Q: What does vdW-DF2 give for Hf_Au in face-centered cubic Au (1 out of 27) (remark: doubtful: it includes the strain energy of another functional's geometry)?
A: The ΔE_sub is -1.32 eV.

Task: estimate the N12 result for Ru substituting for Sn in SnS2 (I41/amd) (1 in 8).
Answer: ΔE_sub 0.94 eV